compound & symmetry & method & Voigt–Reuss–Hill shear modulus [GPa] & isotropic Young's modulus in the Voigt–Reuss–Hill (VRH) scheme [GPa] & elastic stiffness c11 [GPa] & elastic stiffness c12 [GPa] & elastic stiffness c13 [GPa] & elastic stiffness c33 [GPa] \\
\hline
Ni$_{2}$CuAl$_{3}$ & P$\bar{3}$m1 & MACE-MPA-0 (machine-learned potential) & 57.19 & 153.1 & 270.2 & 116.2 & 87.81 & 299.7 \\